Simulation summary

Calculations on La<sub>2</sub>YB<sub>6</sub> in R-3m with LDA (VWN) (remark: doubtful: it includes the strain energy of another functional's geometry) yield a mixing energy relative to YB<sub>2</sub> and LaB<sub>2</sub> in the P6/mmm structure of 48.99 meV/atom.
With RPA@r2SCAN, we obtain for LaY<sub>2</sub>B<sub>6</sub> in R-3m (remark: doubtful: it includes the strain energy of another functional's geometry) a mixing energy relative to YB<sub>2</sub> and LaB<sub>2</sub> in the P6/mmm structure of 38.58 meV/atom.